formula, symmetry, system, theory, density of states N(E) averaged over approximately EF ± 0.2 eV [states/eV per atom]
CuLa3, P4/mmm, "(110) surface, slab thickness = 12.8 Å", DFT (LDA), 1.488
TiZrN2, I41/amd, "(001) surface, slab thickness = 6.6 Å", SCAN+rVV10, 0.435